First-principles data

formula & space group & case & theory & computed band gap [eV] \\
\hline
Al$_3$Ag$_5$ & C2/m, monoclinic & (100)-oriented surface, 9.2 Å film & r2SCAN+SOC & 0.00 \\
GaZnAg$_2$Ca$_4$ & R$\bar{3}$m, rhombohedral & (11$\bar{2}$0)-oriented surface, 5.1 Å film & HSE06 & 0.00 \\
RuTa$_3$ & P4/mmm, tetragonal & - & LAK & 0.00 \\
La6Ag2Zn & P-3m1 & - & r2SCAN+rVV10 & 0.00 \\